Simulation summary

* rhombohedral Ba₈Pd₃Cu [R3̄m], Pt_{Pd} center, 1 of 6 replaced: r2SCAN+D3(BJ)-ATM (remark: doubtful: it includes the strain energy of another functional's geometry) energy of substitution -0.83 eV
* rhombohedral BaB₂GeO₆ [R3̄], P_{O} center, 1 of 24 replaced: PBEsol energy of substitution 6.75 eV
* orthorhombic ordered AlP₀.₈₇₅As₀.₁₂₅ [Amm2], Ga_{Al} center (site 6 of 6), 1 of 16 replaced: r2SCAN+rVV10 energy of substitution 0.46 eV
* monoclinic Ru₂O₅ [C2/c], S_{O} center (site 2 of 3), 1 of 20 replaced: PBEsol energy of substitution 1.31 eV